Computed values

We ran DFT-PBEsol on NbC/10 ML AlN/GaN under −2% strain with In in channel plane 3 (remark: planes in order from the GaN) and found that its sheet density is 14.9 10¹²/cm², its average potential barrier height is 2.11 eV, its smallest buckling amplitude among the nitride planes is 0.60 Å, its depth of the 2DEG is 5.76 Å and its energy splitting between quantized subbands is 1.13 eV. We ran r²SCAN+rVV10 on CsAcTe$_{2}$ [R$\bar{3}$m, #166] and found that its net magnetization is 0.0 μB per atom. When Tl$_{3}$SbO$_{4}$ [P2/c, #13] is calculated with hybrid DFT (HSE06), the computed smallest direct gap is 1.48 eV. When YCoGaGe$_{2}$ [I4mm, #107] is calculated with DFT (r2SCAN), the formation energy is -0.5 eV/atom. When Pt$_{2}$Zn(101) [I4/mmm, #139] is calculated with DFT-PBE, the work function Φ is 4.9 eV. We ran DFT-PBE on ThIr(211) [Pm$\bar{3}$m, #221] and found that its γ$_{surf}$ is 0.8 J/m2. When YPt$_{2}$Pb [P6$_{3}$/mmc, #194] is calculated with DFT (r2SCAN), the mass density is 13.53 g/cm3, the energy relative to competing phases is 54 meV atom⁻¹, the crystal binding energy relative to isolated atoms is 5.44 eV/atom and the Fermi-level density of states is 0.48 per eV per atom. We ran DFT (r2SCAN) on LaNi2Bi2 [P4/nmm] and found that its formation energy is -0.4 eV/atom. We ran r²SCAN+rVV10 on LiSb3O8 [Cmmm] and found that its net magnetization is 0.0 μB per atom. When Pt$_{5}$Si [I4/mcm, #140] is calculated with DFT (r2SCAN), the net magnetization is 0.0 μB per atom. When MgPd2Sn [P63/mmc] is calculated with DFT (r2SCAN), the mass density is 8.12 g/cm3, the energy relative to competing phases is 83 meV atom⁻¹, the crystal binding energy relative to isolated atoms is 3.88 eV/atom and the Fermi-level density of states is 0.41 per eV per atom. We ran DFT (r2SCAN) on YRuAl(110) [Cmcm, #63] and found that its γ$_{surf}$ is 1.3 J/m2. We ran DFT (r2SCAN) on BaAuSn [Imm2, #44] and found that its mass density is 8.53 g/cm3, its energy relative to competing phases is -23 meV atom⁻¹, its crystal binding energy relative to isolated atoms is 3.71 eV/atom and its Fermi-level density of states is 0.27 per eV per atom. We ran DFT-PBE on LuNi$_{4}$Sn [F$\bar{4}$3m, #216] and found that its net magnetization is 0.0 μB per atom. We ran DD-r²SCANH with spin-orbit coupling on vacancy-ordered double perovskite Cs$_{2}$TeCl$_{6}$ and found that its bandgap difference (lowest direct − fundamental, DD-r2SCANH) is 0.24 eV. When Rh$_{3}$Ir$_{2}$Sn$_{2}$P [I4mm, #107] is calculated with DFT (r2SCAN), the mass density is 10.84 g/cm3, the energy relative to competing phases is 416 meV atom⁻¹, the crystal binding energy relative to isolated atoms is 5.15 eV/atom and the Fermi-level density of states is 0.71 per eV per atom. When Sr$_{2}$PdAs$_{2}$(100) [Immm, #71] is calculated with DFT (r2SCAN), the γ$_{surf}$ is 1.0 J/m2. We ran DFT (r2SCAN) on AlHO [I4/mmm, #139] and found that its net magnetization is 0.0 μB per atom. We ran DFT (r2SCAN) on Ti$_{10}$Al$_{3}$Ge$_{3}$ [P$\bar{6}$2m, #189] and found that its average volume per atom is 16 A^3/atom. When VTcO6 [C2] is calculated with hybrid DFT (HSE06), the computed energy gap is 2.7 eV. When RaPtSi(100) [P2$_{1}$3, #198] is calculated with DFT (r2SCAN), the γ$_{surf}$ is 0.9 J/m2. When YHTe [P$\bar{6}$m2, #187] is calculated with r²SCAN+rVV10, the average volume per atom is 19 A^3/atom. We ran DFT-PBEsol on YOF [Fddd, #70] and found that its net magnetization is 0.0 μB per atom. When Th$_{2}$RuPdPb [Pmc2$_{1}$, #26] is calculated with DFT-PBEsol, the net magnetization is 0.0 μB per atom.